## Ti8AlS9 (space group Cc, No. 9), middle pair
r2SCAN+D3(BJ) results
remark: doubtful: the cell, or its vacuum, may be too small for this result
E_int of the pair (< 0 for attraction): 0.082 eV

## Cu10Sn5Te13I2 (space group P1, No. 1), close pair
DFT (r2SCAN) results
remark: doubtful: the reference from which the result counts may be unsound
E_int of the pair (< 0 for attraction): 0.197 eV

## Pd7SeTe8 (space group C2/m, No. 12), middle pair
r2SCAN+SOC results
remark: doubtful: it includes the strain energy of another functional's geometry
E_int of the pair (< 0 for attraction): -0.372 eV

## Ga8As5SeSb2 (space group C2), far pair
r2SCAN+D3(BJ)-ATM results
remark: doubtful: it includes the strain energy of another functional's geometry
E_int of the pair (< 0 for attraction): 0.054 eV

## Nb8FeS9 (space group P1, No. 1), middle pair
DFT-PBEsol results
remark: doubtful: the cells may be in different spin or electronic states, so their differences needn't come from the stated change
E_int of the pair (< 0 for attraction): 0.175 eV

## CaCu4Al7Pb (space group C2), close pair
hybrid DFT (HSE06) results
remark: doubtful: it includes the strain energy of another functional's geometry
E_int of the pair (< 0 for attraction): 0.029 eV

## In2Ta2CO7 (space group P1, No. 1), far pair
LC-ωPBE results
remark: doubtful: it includes the strain energy of another functional's geometry
E_int of the pair (< 0 for attraction): -0.205 eV

## Ir4NbSn7 (space group Immm, No. 71), close pair
DFT-PBEsol results
remark: doubtful
E_int of the pair (< 0 for attraction): 0.183 eV